Computed values

Compound; Space group; System; Method; Remark; Result; experimental value
hexagonal NbS₂ (niobium(IV) sulfide); P6̄m2; -; r2SCAN+rVV10; -; formation energy -1.20 eV/atom; NbS2 (phase not stated): formation enthalpy -356 kJ/mol (298.15 K)
RbTlPb2S3; P-1; -; HSE06 hybrid DFT; -; theoretical least direct gap 2.06 eV; -
trigonal Be₂MoSi₂N₅; P3m1; -; r2SCAN meta-GGA; the magnetic order is undecided; net magnetic moment 0.10 μB/atom; -
tetragonal NaMnAs; P4/nmm; -; HSE06 hybrid DFT; -; "largest atomic moment 4.25 μB; magnetisation 0.00 T; lead of parallel spins over the best other order -350 meV per magnetic atom"; ordered moment 4.01 μB (PbFCl type, for Mn, extrapolated to 0 K)
trigonal Mg₄NiS₅; P3̄m1; -; r2SCAN meta-GGA; the magnetic order is undecided; net magnetic moment 0.20 μB/atom; -
triclinic NiFeF₆; P1̄; -; r2SCAN+U; -; volume 11.6 Å³/atom; -
cubic LiCu₃Fe₄O₁₂; Im3̄; -; r2SCAN meta-GGA; -; "largest atomic moment 2.89 μB; magnetisation 0.78 T; size of the spin polarisation at Fermi level 20 %"; -
VMoNi4; Pmmm; -; r2SCAN meta-GGA; -; bulk modulus 245 GPa; -
tetragonal Sr₂Cu₃O₄Br₂; I4/mmm; -; r2SCAN meta-GGA; -; formation energy -1.67 eV/atom; -
tetragonal KNi₂TeSe; P4/mmm; -; r2SCAN meta-GGA; -; volume 22.0 Å³/atom; -
spinel magnesium cobaltite; -; -; r2SCAN meta-GGA; -; "density 5.19 g/cm³; energy above competing phases -32 meV/atom; cohesive energy 5.06 eV/atom"; -
SbAsO3; P21/c; -; r2SCAN meta-GGA; -; "density 4.49 g/cm³; energy above competing phases 34 meV/atom; cohesive energy 4.11 eV/atom"; -
monoclinic InPaO₄; C2/c; gap: HSE06, wavelength: 589, thickness: 500; r2SCAN+rVV10 with independent particles and HSE06's gap, at 589 nm; -; "refractive index at 589 nm, if that lies below the direct gap 2.23; birefringence at 589 nm, if that lies below the direct gap 0.062"; -
orthorhombic KVOF₃; Cmc2₁; -; r2SCAN+rVV10; -; volume 14.8 Å³/atom; -
Na2ZnF6; Fm-3m; -; r2SCAN meta-GGA; -; net magnetic moment 0.00 μB/atom; -
orthorhombic MgMn₂CrSe₄; I222; -; DFT (PBE); -; "density 4.19 g/cm³; energy above competing phases 123 meV/atom; cohesive energy 3.52 eV/atom; states at Fermi level 0.11 per eV per atom"; -